PBEsol+DMFT at 600 K with a fixed double counting run on TcMn₂B (Pnma), double counting: fixed, bands: pbesol, kelvin: 600 finished: minimum of the magnetic-ion character at the VBM and at the CBM (DMFT, 0 if gapless or if the gap is set by a wide band) = 0.00 %
r2SCAN run on HfNbSi₂ (I4/mmm) finished: E_form = -0.53 eV/atom
PET-MAD, harmonic, on a structure that the potential relaxed and DFT didn't run on GaNbWO₆ (P2₁) finished: lowest zone-center optical phonon frequency (MLIP, imaginary shown as negative) = 73 cm-1, highest zone-centre mode wavenumber from an ML force field neglecting LO/TO splitting = 827 cm-1, lowest vibrational wavenumber among modes that double the unit cell (machine-learned force field, negative when imaginary) = 48 cm-1, most negative phonon frequency (MLIP, 0 if no imaginary modes) = 0 cm-1, maximum phonon frequency (machine-learning potential) = 828 cm-1, mean phonon frequency ⟨ω⟩ (MLIP) = 379 cm-1
r2SCAN run on NiBe (P213), (100) surface, no spin finished: workfunction = 4.92 eV
r²SCAN+rVV10 run on Co₂RhGa₂ (I4/mmm) (remark: the magnetic order is undecided) finished: maximum local magnetic moment = 1.69 Bohr magnetons, μ_0M_s = 0.57 T, magnitude of the spin polarisation of the Fermi-level density of states = 49 %, ferromagnetic stabilization energy relative to the lowest competing magnetic order = 2 meV per magnetic atom
diffusion Monte Carlo on cohesion (with LDA's fixed nodes) run on Mg₃TeO₆ (R3̄) finished: diffusion Monte Carlo cohesive energy = 4.59 eV/atom
r²SCAN+rVV10 run on Ta₃Te₅ (C2/m) finished: mass density = 9.25 g/cc, decomposition energy ΔEd (compound minus competing phases) = 24 meV atom⁻¹, atomisation energy per atom = 5.09 eV/atom, D(EF) = 0.44 per eV per atom
r2SCAN run on Hf₂Mn₃Al (P6₃/mmc) (remark: the magnetic order is undecided) finished: maximum local magnetic moment = 3.18 Bohr magnetons, μ_0M_s = 0.00 T, magnitude of the spin polarisation of the Fermi-level density of states = 0.00 %, ferromagnetic stabilization energy relative to the lowest competing magnetic order = -61 meV per magnetic atom
r2SCAN run on Mg₂ZrO₃ (P6₃/mmc) finished: average volume per atom = 10.3 Å^3/atom
r2SCAN run on TaOsSi (Pnma) finished: net magnetization = 0.00 Bohr magnetons per atom
HSE06 run on bunsenite (NiO) finished: E_form = -1.48 eV/atom; vs experiment: formation enthalpy -57.5 kcal/mol (298 K)
r²SCAN+rVV10 run on CrBi3As (P1) (remark: the magnetic order is undecided) finished: maximum local magnetic moment = 2.95 Bohr magnetons, μ_0M_s = 0.00 T, magnitude of the spin polarisation of the Fermi-level density of states = 5 %, ferromagnetic stabilization energy relative to the lowest competing magnetic order = -63 meV per magnetic atom
r²SCAN+U run on Nd₂NiMnO₆ (C2/m) finished: mass density = 7.29 g/cc
r2SCAN run on Nb₂InSn (P6̄m2) finished: E_form = 0.02 eV/atom
HSE06 run on WO2 (Pbcn) finished: net magnetization = 0.00 Bohr magnetons per atom
r2SCAN run on VN(0001) (P6₃/mmc) finished: workfunction = 3.52 eV; vs experiment: VN (Fm-3m): work function 3.56 eV